First-principles data

HfTa<sub>2</sub>Mo<sub>3</sub>C<sub>6</sub> in No. 123 / PET-MAD-S 1.6 (machine-learned potential) / isotropic shear modulus μ (Hill approximation) 125.4 GPa / E<sub>Hill</sub> 327.2 GPa / C11 434.5 GPa / C12 295.6 GPa / C13 112.8 GPa / C33 605.4 GPa
tetragonal NbSbP2O10 in P4mm, no. 99, +0.8% biaxial strain parallel to (001) / PET-MAD-S 1.6 (machine-learned potential) / volume 11.8 Å^3/atom
RuCuAl in No. 107 / GGA-PBEsol / lowest q = 0 optical phonon frequency ν<sub>opt</sub> (minus sign if imaginary) 189.2 cm-1
Al<sub>6</sub>PAs<sub>2</sub>Sb<sub>3</sub> in No. 156 / r²SCAN / volumetric mass density 3.821 g/cc / mean nearest-neighbor separation 2.504 Å / lattice parameter along the a axis 4.166 Å / lattice constant c 20.47 Å / mean Al-site bond distance (CN = 4) 2.556 Å
Li2PbI4 in C2/m / DD-RSH-CAM+SOC / theoretical electronic band gap 3.43 eV
W<sub>3</sub>Ge<sub>5</sub>As in No. 5 / optPBE-vdW / mean density of states in a window of roughly ±0.2 eV centred on E<sub>F</sub> 0.365 states/eV per atom
MgO in Fm-3m, +1.6% uniaxial strain along [110], other dimensions held / r²SCAN / mean nearest-neighbor separation 2.102 Å / shortest O–neighbor distance in the first coordination shell 2.102 Å / distance from oxygen to the furthest atom in its first coordination sphere 2.119 Å
Ti<sub>4</sub>TaC<sub>4</sub> in No. 87 / HSE / ΔE<sub>f</sub> -0.95 eV/atom
NbAuAl<sub>2</sub> in No. 123, +2% (100) biaxial strain / r²SCAN / lattice constant c 3.832 Å / volumetric mass density 8.684 g/cc / mean nearest-neighbor separation 2.793 Å / shortest Al–neighbor distance in the first coordination shell 2.793 Å / distance from aluminum to the furthest atom in its first coordination sphere 2.930 Å / lattice strain perpendicular to the (100) planes -1.836 %
Cu<sub>3</sub>AsS<sub>4</sub> in No. 215, +2% (111) biaxial strain / r2SCAN+SOC / mean density of states in a window of roughly ±0.2 eV centred on E<sub>F</sub> 0.326 states/eV per atom / strain energy 6.537 meV atom⁻¹ / average in-plane stress (tensile positive) 2.728 GPa
SrGa2Te4 in I422 / r2SCAN+D3(BJ) (remark: doubtful) / static dielectric constant κ 13.0
ScSi<sub>2</sub>NbO<sub>8</sub> in No. 119 / HSE / theoretical electronic band gap 4.50 eV